## Ba3GaBi3PF2 (Pma2)
r2SCAN+rVV10 results
mass density: 6.65 g/cc
energy relative to competing phases: 109 meV/atom
cohesive energy of the solid: 3.99 eV atom⁻¹
total DOS at the Fermi energy: 0.52 per eV per atom

## MgTi2Ge2O9 (C2/c)
r²SCAN results
mass density: 4.91 g/cc
energy relative to competing phases: 63 meV/atom
cohesive energy of the solid: 5.74 eV atom⁻¹

## In4Ta4MoSe10 (R3m)
rev-vdW-DF2 results
mass density: 7.77 g/cc
energy relative to competing phases: 11 meV/atom
total DOS at the Fermi energy: 0.38 per eV per atom

## CrB-type vanadium monoboride (Cmcm)
r²SCAN results
mass density: 5.72 g/cc
energy relative to competing phases: -56 meV/atom
cohesive energy of the solid: 6.33 eV atom⁻¹
total DOS at the Fermi energy: 0.28 per eV per atom
experiment: density 5.44 g/cm³ (CrB type, pycnometry)